Ba$_2$ZrTiO$_6$ (No. 225) by MACE-MPA-0 (machine-learned potential) => lowest optical phonon at the zone centre (negative if imaginary) 59.30 cm⁻¹
Sn$_2$CO$_2$, nanosheet, both in-plane lattice constants changed by +6% by WC => lowest optical phonon at the zone centre (negative if imaginary) 114.8 cm⁻¹
Ag$_2$TaNbO$_6$ (No. 38) by PBEsol => lowest optical phonon at the zone centre (negative if imaginary) 37.94 cm⁻¹
CsSnClI$_2$ (No. 47) by revPBE => lowest optical phonon at the zone centre (negative if imaginary) -111.2 cm⁻¹
Fe$_2$CoPt (No. 65) by EAM (force field) => lowest optical phonon at the zone centre (negative if imaginary) 82.23 cm⁻¹
alpha-CuInSe$_2$, ε_[001] = -3%, uniaxial by PBE => lowest optical phonon at the zone centre (negative if imaginary) 55.20 cm⁻¹
In$_3$B$_2$N$_5$ (No. 160) by PBE => lowest optical phonon at the zone centre (negative if imaginary) -199.1 cm⁻¹
AgCu$_3$OS (No. 160) by MACE-MPA-0 (machine-learned potential) (remark: doubtful: it relaxed to a cell whose proportions differ from the given one's by over 8%) => lowest optical phonon at the zone centre (negative if imaginary) 31.49 cm⁻¹
Nb$_2$TiVO$_8$ (No. 47) by MACE-MPA-0 (machine-learned potential) => lowest optical phonon at the zone centre (negative if imaginary) -112.2 cm⁻¹
NbMo$_2$ (No. 164), shear strain of +1.5% between the [1$\bar{1}$00] and [0001] directions by PET-OMat-S (machine-learned potential) => lowest optical phonon at the zone centre (negative if imaginary) 196.6 cm⁻¹
chalcopyrite ZnGeAs$_2$ by BLYP => lowest optical phonon at the zone centre (negative if imaginary) 69.95 cm⁻¹
HfCrN2 (P-6m2) by PBEsol => lowest optical phonon at the zone centre (negative if imaginary) 83.45 cm⁻¹